Relaxed structures from a DFT study of the gas-phase oxygen transfer NbHCp2 + N2O → NbH(O)Cp2 + N2

They can include metastable forms and fragments. Learned potentials proposed many of the starting structures.

A free molecule (10 C, 11 H, 1 Nb and 1 O atoms, singlet), relaxed in ωB97X-D3(BJ):
23
pbc="F F F"
Nb 0.418 0.523 0.132
C -1.151 -1.095 1.238
H -1.413 -2.022 0.73
C -1.794 0.166 1.057
H -2.676 0.357 0.446
C -1.161 1.106 1.92
H -1.406 2.164 2
C -0.074 0.464 2.534
H 0.655 0.929 3.196
C -0.069 -0.907 2.112
H 0.644 -1.666 2.431
C 0.372 -1.353 -1.535
H 0.241 -2.378 -1.189
C -0.655 -0.447 -1.871
H -1.724 -0.656 -1.869
C -0.049 0.794 -2.237
H -0.573 1.701 -2.539
C 1.348 0.644 -2.121
H 2.087 1.428 -2.273
C 1.614 -0.671 -1.653
H 2.598 -1.1 -1.473
H 1.91 -0.16 0.726
O 0.859 2.179 0.237

The products' complex (10 C, 11 H, 2 N, 1 Nb and 1 O atoms, triplet), relaxed in ωB97X-D3(BJ):
25
pbc="F F F"
Nb 0.372 -0.217 0.158
C -1.016 -1.556 1.54
H -1.174 -2.611 1.32
C -0.013 -1.024 2.396
H 0.738 -1.597 2.935
C -0.155 0.385 2.411
H 0.496 1.084 2.937
C -1.257 0.743 1.583
H -1.616 1.755 1.401
C -1.788 -0.463 1.041
H -2.657 -0.54 0.389
C 0.202 -1.599 -1.763
H -0.056 -2.653 -1.671
C 1.519 -1.063 -1.787
H 2.443 -1.631 -1.704
C 1.415 0.343 -1.923
H 2.249 1.045 -1.925
C 0.037 0.694 -2.004
H -0.36 1.7 -2.124
C -0.714 -0.512 -1.901
H -1.798 -0.595 -1.959
H 1.685 -1.251 0.649
N -0.428 3.971 0.083
N 0.34 4.23 -0.646
O 1.539 1.364 0.563

The reactants' complex (10 C, 11 H, 2 N, 1 Nb and 1 O atoms, triplet), relaxed in ωB97X-D3(BJ):
25
pbc="F F F"
Nb 0.185 0.189 -0.234
C -0.418 0.38 2.044
H -1.225 -0.22 2.46
C -0.551 1.672 1.465
H -1.477 2.232 1.341
C 0.749 2.12 1.095
H 0.992 3.074 0.635
C 1.669 1.099 1.433
H 2.736 1.114 1.218
C 0.959 0.017 2.018
H 1.391 -0.915 2.378
C -0.428 -1.227 -2.086
H 0.355 -1.538 -2.776
C -1.195 -0.043 -2.196
H -1.149 0.677 -3.01
C -2.036 0.037 -1.049
H -2.753 0.829 -0.839
C -1.789 -1.111 -0.248
H -2.298 -1.364 0.68
C -0.784 -1.894 -0.885
H -0.363 -2.83 -0.521
H 0.372 1.578 -1.257
N 2.304 -2.208 0.071
N 2.7 -1.415 -0.682
O 2.052 -0.252 -1.057
